Computed values

DFT (PBEsol) predicts that tetragonal TbCoC (#131) has a density of states within about 0.4 eV of the Fermi energy of 2.739 states/eV per atom, a spin polarization P close to the Fermi level of -84.23 % and a largest local magnetic moment (spin contribution) of 5.958 Bohr magnetons.